| crystal | symmetry | case | method | remark | formation enthalpy [eV atom⁻¹] |
|---|---|---|---|---|---|
| In₂TeS₄ | C2/m | - | DFT-LDA | doubtful: it includes the strain energy of another functional's geometry | -0.5 |
| AlAuY | Pnma | - | r²SCAN | - | -0.9 |
| Ga₄Cr₂Sc | I4/mmm | - | r²SCAN+rVV10 | doubtful: it includes the strain energy of another functional's geometry | -0.2 |
| BiTi₄Sb₃ | R3 | - | MS-PBEl | doubtful: it includes the strain energy of another functional's geometry | -0.5 |
| NiSbO₂ | C222₁ | - | GGA-PBEsol | - | -0.8 |
| Ta₄Hf₂Si₃Ge | Amm2 | - | PET-MAD-S 1.6 (machine-learned potential) | - | -0.6 |
| RhNbAs₂ | Pnma | - | r²SCAN | - | -0.7 |
| Pt4Ag2Se3S3 | P3m1 | - | DFT-LDA | doubtful: it includes the strain energy of another functional's geometry | -0.3 |
| KLiCu2Br4 | I222 | - | r²SCAN | - | -1.2 |
| Ga₂AlLi₃O₆ | Cm | - | HSE | - | -2.1 |
| Ru₃WTi₄ | P4/mmm | - | r²SCAN+rVV10 | - | -0.6 |
| Rh₂Mo | Pnma | - | BEEF-vdW | doubtful: it includes the strain energy of another functional's geometry | -0.2 |
| AgAuB2O4 | C2 | - | N12 | doubtful: it includes the strain energy of another functional's geometry | -1.5 |
| beta′-Mg₉Si₅ | - | - | MS-PBEl | doubtful: it includes the strain energy of another functional's geometry | -0.1 |
| SnCdS₂ | P6₃mc | - | HSE | - | -0.5 |
| Hf₃Se₄Te₂ | C2/m | sheet, 1 layer | r²SCAN+D3(BJ) | - | -1.3 |
| AgCsTeCl₆ | P312 | - | DFT-LDA | doubtful: it includes the strain energy of another functional's geometry | -1.0 |
| TaAs | P63/mmc | - | PET-OMat-S (machine-learned potential) | - | -0.4 |
| AuSr₂N | P2₁/m | - | HSE | doubtful: it includes the strain energy of another functional's geometry | -0.6 |
| ZnHg₃Te₄ | I-42m | - | SevenNet-0 (machine-learned potential) | - | -0.3 |
| Ga₃AlHgSb₄Te | Pm | - | HSE | - | -0.3 |
| ZnLa₃N | R-3c | - | r²SCAN | - | -0.8 |
| Sn₃S₅Se | P31m | sheet, 1 layer | SevenNet-l3i5+D3(BJ) (machine-learned potential) | - | -0.4 |
| InAg₃Mg₂ | P-3m1 | - | PET-OMAD-S (machine-learned potential) | - | -0.2 |